Calculated properties

formula  method  remark  result
P4/mmm PdHg(101) on Pnma P2O5(100)  r2SCAN+rVV10  this method failed a lab check: work of separation  ideal work of separation (W<sub>sep</sub>) 0.237 J/m^2
Pt(100) [Fm-3m] on a ScAs(100) [Fm-3m] substrate  r2SCAN+rVV10  -  ideal work of separation (W<sub>sep</sub>) 3.36 J/m^2; shortest interatomic distance across the interface 2.67 Å; work function of Pt minus that of ScAs 1.50 eV
AuSn<sub>4</sub>(010) [Ccce]/NaBr(100) [Fm-3m] interface  r2SCAN+rVV10 with HSE06 band edges  this method failed a lab check: a barrier's change between two metals on one substrate  electron injection barrier 2.54 eV; hole injection barrier 2.80 eV
R-3m Sb2Te3(0001) on Cmc21 Ag5SbS4(010), fit 2  r2SCAN+rVV10  -  ideal work of separation (W<sub>sep</sub>) 0.260 J/m^2; shortest interatomic distance across the interface 3.35 Å; interfacial dipole energy -0.279 eV